Computed values

A Pt-for-Ga substitution ($\mathrm{Pt_{Ga}}$) in zinc-blende GaP (net spin moment: 1 μB for charge -2, 0 μB for charge -3) was studied in DD-r²SCAN (remark: such values missed their lab check), where its vertical optical emission energy, conduction band to defect, charge -2 before capture equals 0.09 eV, its E$_{opt}$ (vertical), electron photoionization to the conduction band from charge -3 equals 0.44 eV, its E$_{em}$ for hole capture at q = -3 (vertical, if radiative) equals 1.91 eV and its vertical optical transition energy for hole ionization at q = -2 equals 2.26 eV.
Within DD-r²SCAN, Ga on Si's site next to a vacancy of Si in 4H-SiC [P63mc] (on the hexagonal site of Si and the quasi-cubic site of Si, net spin 3 μB at charge -2 and 2 μB at charge -3) (remark: the spin is unsure; the pair isn't bound at some charges; such values missed their lab check) is found to have a vertical optical emission energy, conduction band to defect, charge -2 before capture of 0.33 eV, an E$_{opt}$ (vertical), electron photoionization to the conduction band from charge -3 of 1.03 eV, an E$_{em}$ for hole capture at q = -3 (vertical, if radiative) of 2.47 eV and a vertical optical transition energy for hole ionization at q = -2 of 3.18 eV.
A Sb-for-N substitution ($\mathrm{Sb_{N}}$) in wurtzite AlN [No. 186] (net spin moment: 0 μB for charge +6, 1 μB for charge +5) was studied in DD-r²SCAN (remark: one charge is never the lowest (negative U); an unsure charge correction; such values missed their lab check), where its vertical optical emission energy, conduction band to defect, charge +6 before capture equals 4.18 eV, its E$_{opt}$ (vertical), electron photoionization to the conduction band from charge +5 equals 6.47 eV, its E$_{em}$ for hole capture at q = +5 (vertical, if radiative) equals 0.18 eV and its vertical optical transition energy for hole ionization at q = +6 equals 2.46 eV.